First-principles data

Compound	Space group	Method	Result
Ru₂DyP₂	I4/mmm	r²SCAN	density 9.16 g/cm^3; decomposition energy ΔEd (compound minus competing phases) -32 meV per atom; Fermi-level density of states 0.37 per eV per atom
Ba₃Sb₂O₈	R3̄m	r²SCAN	density 5.70 g/cm^3; decomposition energy ΔEd (compound minus competing phases) 60 meV per atom; cohesive energy Ec 4.94 eV per atom
NaV2O4	C2/c	r²SCAN	density 3.79 g/cm^3; decomposition energy ΔEd (compound minus competing phases) 46 meV per atom; cohesive energy Ec 5.63 eV per atom
GaBaN	Cmcm	r²SCANh	density 5.40 g/cm^3; decomposition energy ΔEd (compound minus competing phases) 61 meV per atom
IrMnY	P1	r²SCAN	density 10.27 g/cm^3; cohesive energy Ec 5.46 eV per atom; Fermi-level density of states 0.674 per eV per atom
Ga₂MgGeN₄	I4̄2m	r²SCAN	density 5.27 g/cm^3; decomposition energy ΔEd (compound minus competing phases) 24 meV per atom; cohesive energy Ec 4.47 eV per atom
Ru₆VSc₅	Cmmm	r²SCAN	density 7.76 g/cm^3; decomposition energy ΔEd (compound minus competing phases) 2 meV per atom; cohesive energy Ec 5.77 eV per atom; Fermi-level density of states 0.65 per eV per atom
Ba16ZrSn7S32	P1	r²SCAN+rVV10	density 4.28 g/cm^3; decomposition energy ΔEd (compound minus competing phases) 12 meV per atom; cohesive energy Ec 4.68 eV per atom